Computed values

ωB97M-V/SMD//B3LYP-D4 gives the second intermediate in the aqueous cleavage of the Si-C bond of SiF3-CH2NH2 (a cluster model of a low-k film, as made or after a plasma) by water (3 further explicit waters, in pure water, associative path; at this point: adduct) a Si-C Wiberg bond order (bond to the leaving group) of 0.66, an IAO charge on the central Si atom of 1.87 e and a charge of the departing C atom in the intrinsic atomic orbital basis of -0.57 e. ωB97M-V/SMD//B3LYP-D4 predicts that the intermediate in the aqueous oxidation of the Si-C bond of SiF3-CH2SiH3 (a cluster model of SiC or SiCO) by H2O2 (3 further explicit waters, etchant at 1 mol/L, multistep oxidation; at this point: adduct) has a Si-C Wiberg bond order (bond to the leaving group) of 0.76, an IAO charge on the central Si atom of 1.92 e, a charge of the departing C atom in the intrinsic atomic orbital basis of -1.13 e and a Wiberg bond index of the newly formed Si–O bond of 0.47. ωB97M-V/SMD//B3LYP-D4 predicts that the intermediate in the aqueous cleavage of the Si-C bond of Si(OH)2F-CH3 (a cluster model of a low-k organosilicate) by water (helped by NH3) (3 further explicit waters, etchant at 1 mol/L, associative path; at this point: adduct) has a Si-C Wiberg bond order (bond to the leaving group) of 0.76, an IAO charge on the central Si atom of 1.81 e and a charge of the departing C atom in the intrinsic atomic orbital basis of -0.93 e. ωB97M-V/SMD//B3LYP-D4 predicts that the first TS for cleaving the Si-C bond of an organosilicate low-k cluster, Si(OH)$_{3}$-CH$_{3}$, by aqueous HF$_{2}$⁻ (4 further explicit waters, etchant at 1 mol/L, associative path; at this point: Si-F forms) has a Si-C Wiberg bond order (bond to the leaving group) of 0.78, an IAO charge on the central Si atom of 1.81 e, a charge of the departing C atom in the intrinsic atomic orbital basis of -0.93 e and a WBI of the forming Si–F bond of 0.18.